Simulation summary

When bis(cyclopentadienyl)dimethylhafnium adsorbed on a full inhibitor layer of (dimethylamino)trimethylsilane (bound by SiMe3(NMe2) + H* → SiC3H9* + C2H7N; 2.8 per nm²) on OH-terminated amorphous SiO₂ (4.1 OH nm⁻²) (A = 1.45 nm² per cell) is calculated with ωB97M-V//r2SCAN+rVV10 (remark: not checked against measurements; one patch of a glass that a learned potential made; the slab has a lower form), the molecular adsorption energy (negative if bound) is -0.71 eV.
We ran HSE06 on r2SCAN+rVV10 geometries on a free-standing (011) film of 7 cation layers cut from polar orthorhombic (Pca21) Hf0.5Zr0.5O2 (polar axis c, Hf and Zr in alternate planes, bare) (remark: this method missed its lab check; it may have no barrier to the lower form; only metastable; the k-mesh can miss a band edge) and found that its ionisation energy (from the bulk band edge, polarization's positive face) is 6.10 eV and its ionisation energy (from the bulk band edge, polarization's negative face) is 8.06 eV.
We ran RPBE on rescaled rev-vdW-DF2 geometries on F in place of one Al atom 2.5 Å below the Al/Sc-terminated Al3Sc(111) surface (F relaxes off the site) (remark: the same calculation in rev-vdW-DF2 missed its lab check on pure metals) and found that its substitution energy (F taken from gaseous HF minus ½ H2, Al returned to solid Al) is 1.02 eV and its segregation energy (from the like site 4.9 Å deep, negative if this site is favored) is -0.17 eV.
When Si–O bond cleavage in Si(OH)F₂-OSi(OH)₃ (a cluster model of SiO₂) by HF together with H₃O⁺ in aqueous solution (3 more waters included explicitly, 1 mol dm⁻³ etchant with its components already associated, proceeds associatively, not by the lowest path found) is calculated with ωB97M-V/C-PCM//B3LYP-D4 (remark: this method missed its lab check), the Gibbs energy barrier at 25 °C (largest rise from the reactants or any minimum reached first) is 57.5 kJ/mol.
When the reaction CH2NH* → CHNH* + H* on Ni(111) is calculated with rev-vdW-DF2 (remark: not checked against measurements), the reaction energy (each species adsorbed separately) is -0.39 eV.
We ran rev-vdW-DF2 on RhCl(CO)₂* dissociation into RhCl(CO)* and CO* on H-precovered Rh(111) (6.0 H/nm²) (in-plane cell area 1.01 nm²) (remark: this method missed its lab check on clean surfaces' barriers; the saddle has no imaginary mode on a rigid slab; the saddle is mainly another motion than the bond's breaking) and found that its activation barrier from the adsorbed reactant is 0.13 eV, its energy of the transition state relative to the gas-phase reactant is -3.24 eV and its energy of the transition state less that on the clean surface, both relative to the gas is 0.05 eV.
When gaseous BMe3(NH3)⁺ (doublet, cation of: amminetrimethylboron) is calculated with ωB97X-D3(BJ), the highest Hirshfeld spin population on one methyl ligand is 0.67 and the Hirshfeld spin population on the ammine ligand is 0.03.
When dissociative electron attachment to gas-phase Pt(PF₃)₂ producing Pt(PF₃)⁻ and PF₃ is calculated with ωB97M-V//ωB97X-D3(BJ) (remark: not checked against measurements), the thermochemical threshold energy at 0 K is 0.62 eV.
We ran r2SCAN+rVV10 on one Mg atom on suspended single-layer 1T-TiS₂ with a closest-spaced pair of V_S, one per face (adsorbed state, relaxed) (remark: the spin state depends on the k-mesh) and found that its Hirshfeld moment of Mg is 0.04 μB and its net spin moment is 5.98 μB.
When an interstitial F atom next to Au at a substitutional site in silicon (charge -1, spin 1/2, about Cs symmetry, nucleus: F with 1 Si at 1.63 Å, part of the defect, 2.67 Å from the atom with the most spin) is calculated with PBEsol on HSE06 geometries (remark: a mean over unlike nuclei or directions; sensitive to the k-mesh; rough, as it's sensitive to the k-mesh; in a test radical the isotropic part was over 25% off the all-electron value), the isotropic ¹⁹F hyperfine coupling a is 30.6 MHz and the axial ¹⁹F hyperfine coupling b (A∥ = a + 2b) is 4.70 MHz.
We ran HSE on a Si dangling bond (backed by three O) with B in place of the Si near the interface of SiO2 on Si0.75Ge0.25(110) strained to Si (4.3 Å into the amorphous SiO2 from interface 2) (remark: one site in one model; not checked against measurements) and found that its passivation reaction energy (negative if exothermic) exchanging atoms with α-rhombohedral B and Si (Fermi level at mid-gap of Si0.75Ge0.25) is -1.68 eV.
When an interstitial metal impurity, Au, in hydrogenated amorphous Si with 10 at.% H (cell average, taking the minimum-energy configuration from each cell) is calculated with r2SCAN+rVV10 on r2SCAN geometries (remark: not checked against measurements; a learned potential made the glass), the transition level above valence band (+1/-1) is 0.44 eV.